- Ga4Al3As3Sb4 [R3m]: r2SCAN+D3(BJ) heat of formation -0.30 eV atom⁻¹
- monoclinic AlAgRbF6 [C2, monoclinic]: DFT (r2SCAN) heat of formation -2.79 eV atom⁻¹
- orthorhombic TiNb3C2N2 [Pmm2, orthorhombic]: hybrid DFT (HSE06) (remark: doubtful: it includes the strain energy of another functional's geometry) heat of formation -1.03 eV atom⁻¹
- tetragonal Ti2Ba3Te6 [I4/mmm, tetragonal]: DFT (r2SCAN) (remark: doubtful: the cell isn't fully relaxed) heat of formation -1.43 eV atom⁻¹
- Ca4AsSe2Cl [I4/mmm]: DFT-PBEsol heat of formation -1.88 eV atom⁻¹
- Hg4SSe2Te [I-42m]: hybrid DFT (HSE06) heat of formation -0.28 eV atom⁻¹
- cubic Sn2Ba [Fd-3m, cubic]: MS-PBEl heat of formation -0.59 eV atom⁻¹
- monoclinic GaIn2AsPSb [Cm, monoclinic]: SOGGA heat of formation -0.12 eV atom⁻¹
- tetragonal Pd2Nb [I4/mmm, tetragonal]: PET-OMat-S (machine-learned potential) heat of formation -0.39 eV atom⁻¹
- tetragonal RhVTa2 [P4/mmm, tetragonal]: DFT-PBEsol heat of formation -0.29 eV atom⁻¹
- monoclinic SnAg4 [C2/m, monoclinic]: TM (remark: doubtful: it includes the strain energy of another functional's geometry) heat of formation -0.06 eV atom⁻¹
- rhombohedral Pb2SnSi [R3m, rhombohedral]: DFT (r2SCAN) heat of formation 0.29 eV atom⁻¹
- trigonal Al4InBAs6 [P3m1, trigonal]: DFT-PBEsol heat of formation -0.19 eV atom⁻¹
- Pb4HgS3Se2 [I4mm]: r2SCAN-L heat of formation -0.55 eV atom⁻¹
- monoclinic Al3AgCu2O6 [C2/m, monoclinic]: DFT (r2SCAN) heat of formation -2.29 eV atom⁻¹
- cubic PdIrYLa [F-43m, cubic]: SCAN heat of formation -0.85 eV atom⁻¹
- Ir2CuZn3 [Cmmm]: DFT (r2SCAN) heat of formation -0.22 eV atom⁻¹
- orthorhombic Ta2TiGe6 [C222, orthorhombic]: DFT-PBEsol heat of formation -0.40 eV atom⁻¹
- trigonal CrLi2O2 [P-3m1, trigonal]: RPA@r2SCAN (remark: not the ground state) heat of formation -1.69 eV atom⁻¹
- monoclinic Be2Si2P3Sb [C2, monoclinic]: PET-OMAD-S (machine-learned potential) heat of formation -0.23 eV atom⁻¹
- rhombohedral Zn4Hg2S5Se [R3m, rhombohedral]: DFT-PBEsol heat of formation -0.57 eV atom⁻¹
- orthorhombic RhGe2 [Pnnm, orthorhombic]: optPBE-vdW heat of formation -0.27 eV atom⁻¹
- tetragonal Mo5W2Ta [I4/mmm, tetragonal]: DFT-PBEsol heat of formation -0.07 eV atom⁻¹
- orthorhombic Pt3Na2Se4 [Fmmm, orthorhombic]: hybrid DFT (HSE06) heat of formation -0.70 eV atom⁻¹
- trigonal TiAs2O6Cl2 [P-3, trigonal]: DFT (LDA) (remark: doubtful: it includes the strain energy of another functional's geometry) heat of formation -1.74 eV atom⁻¹
- rhombohedral AlZr2N [R3m, rhombohedral]: DFT (r2SCAN) heat of formation -1.19 eV atom⁻¹
- orthorhombic Al3TaNi2 [Cmmm, orthorhombic]: hybrid DFT (HSE06) heat of formation -0.40 eV atom⁻¹
- tetragonal InW2Si3 [P4mm, tetragonal]: DFT (LDA) heat of formation -0.13 eV atom⁻¹
- trigonal RuMo2NbN4 [P3m1, trigonal]: AM05 (remark: doubtful: it includes the strain energy of another functional's geometry) heat of formation -0.43 eV atom⁻¹
- tetragonal TaScCa2O6 [P4/mmm, tetragonal]: vdW-DF-cx (remark: doubtful: it includes the strain energy of another functional's geometry) heat of formation -3.37 eV atom⁻¹
- tetragonal HgBeGeS4 [I-4, tetragonal]: hybrid DFT (HSE06) heat of formation -0.56 eV atom⁻¹
- tetragonal ZnPdHfSi2 [I-4m2, tetragonal]: DFT-PBEsol heat of formation -0.53 eV atom⁻¹